Hg3BeSe4 in I-42m
functional: the study of doping limits (r2SCAN, against HSE06's band edges)
n-type pinning energy below the CBM: -0.45 eV
p-type doping limit above the VBM: -0.05 eV
min(n-type doping limit below CBM, p-type doping limit above VBM): -0.45 eV

PbPr2Se4 in I-42d
functional: the study of doping limits (r2SCAN+rVV10, against HSE06's band edges)
n-type pinning energy below the CBM: 0.63 eV
p-type doping limit above the VBM: 1.33 eV
max(n-type doping limit below CBM, p-type doping limit above VBM): 1.33 eV

CrVO4-type InPO4
functional: the study of doping limits (r2SCAN, against HSE06's band edges)
n-type pinning energy below the CBM: -0.57 eV
p-type doping limit above the VBM: 0.75 eV

In2(CN2)3 in R-3c, No. 167
functional: the study of doping limits (r2SCAN, against HSE06's band edges)
n-type pinning energy below the CBM: -0.36 eV
p-type doping limit above the VBM: 1.38 eV
min(n-type doping limit below CBM, p-type doping limit above VBM): -0.36 eV

MgSb4Te7 in P-3m1
functional: the study of doping limits (r2SCAN+rVV10, against HSE06's band edges)
n-type pinning energy below the CBM: 0.49 eV
p-type doping limit above the VBM: 0.09 eV

CuCd2AlTe4 in I-42m, No. 121
functional: the study of doping limits (r2SCAN, against HSE06's band edges)
n-type pinning energy below the CBM: 0.78 eV
p-type doping limit above the VBM: 0.33 eV
min(n-type doping limit below CBM, p-type doping limit above VBM): 0.33 eV

SnSi2O6 in C2/c, No. 15
functional: the study of doping limits (r2SCAN, against HSE06's band edges)
n-type pinning energy below the CBM: -0.75 eV

MgGa2SnN4 in I-42m, No. 121
functional: the study of doping limits (r2SCAN+rVV10, against HSE06's band edges)
n-type pinning energy below the CBM: 0.24 eV
p-type doping limit above the VBM: 1.51 eV

Bi2WO6 in Aea2, No. 41
functional: the study of doping limits (r2SCAN, against HSE06's band edges)
n-type pinning energy below the CBM: -0.08 eV
p-type doping limit above the VBM: 1.33 eV

orthorhombic Y2TiO5 in Pnma, No. 62
functional: the study of doping limits (r2SCAN, against HSE06's band edges)
n-type pinning energy below the CBM: 0.03 eV
p-type doping limit above the VBM: 1.39 eV

Ra2Sn in Pnma
functional: the study of doping limits (r2SCAN, against HSE06's band edges)
n-type pinning energy below the CBM: -0.86 eV
p-type doping limit above the VBM: -0.42 eV

LiCaBi in Pnma, No. 62
functional: the study of doping limits (r2SCAN, against HSE06's band edges)
n-type pinning energy below the CBM: -0.238 eV
p-type doping limit above the VBM: -1.04 eV

Zn2GeSe4 in I-42m, No. 121
functional: the study of doping limits (r2SCAN, against HSE06's band edges)
n-type pinning energy below the CBM: 0.58 eV
p-type doping limit above the VBM: 0.42 eV
max(n-type doping limit below CBM, p-type doping limit above VBM): 0.58 eV

N2S3O in Cc, No. 9
functional: the study of doping limits (r2SCAN+rVV10, against HSE06's band edges)
n-type pinning energy below the CBM: 0.64 eV
p-type doping limit above the VBM: 1.06 eV

Pb5Hf3Ti2O15 in Cm, No. 8
functional: the study of doping limits (r2SCAN, against HSE06's band edges)
n-type pinning energy below the CBM: 1.22 eV

CuAlO2 in I-42d, No. 122
functional: the study of doping limits (r2SCAN, against HSE06's band edges)
n-type pinning energy below the CBM: 1.01 eV
p-type doping limit above the VBM: 0.05 eV
min(n-type doping limit below CBM, p-type doping limit above VBM): 0.05 eV

Ag2MgSnSe4 in I-42m, No. 121
functional: the study of doping limits (r2SCAN+rVV10, against HSE06's band edges)
n-type pinning energy below the CBM: 0.22 eV
p-type doping limit above the VBM: 0.21 eV

ScAlO3 in R-3, No. 148
functional: the study of doping limits (r2SCAN, against HSE06's band edges)
n-type pinning energy below the CBM: 0.89 eV
p-type doping limit above the VBM: 1.55 eV

hexagonal Ga2S3 in P6_1, No. 169
functional: the study of doping limits (r2SCAN, against HSE06's band edges)
n-type pinning energy below the CBM: 0.20 eV
p-type doping limit above the VBM: 0.26 eV
max(n-type doping limit below CBM, p-type doping limit above VBM): 0.26 eV

Ga6S7 in P21/m
functional: the study of doping limits (r2SCAN+rVV10, against HSE06's band edges)
n-type pinning energy below the CBM: 1.194 eV

AgZn2InTe4 in I-42m, No. 121
functional: the study of doping limits (r2SCAN, against HSE06's band edges)
n-type pinning energy below the CBM: 0.39 eV
p-type doping limit above the VBM: 0.21 eV

SrCuSeF in P4/nmm, No. 129
functional: the study of doping limits (r2SCAN, against HSE06's band edges)
n-type pinning energy below the CBM: 1.682 eV

CuGeAsS in R3m, No. 160
functional: the study of doping limits (r2SCAN, against HSE06's band edges)
n-type pinning energy below the CBM: -0.47 eV
p-type doping limit above the VBM: -0.78 eV
min(n-type doping limit below CBM, p-type doping limit above VBM): -0.78 eV

SnGeTe2 in Pm
functional: the study of doping limits (r2SCAN+rVV10, against HSE06's band edges)
n-type pinning energy below the CBM: 0.57 eV
p-type doping limit above the VBM: -0.74 eV
min(n-type doping limit below CBM, p-type doping limit above VBM): -0.74 eV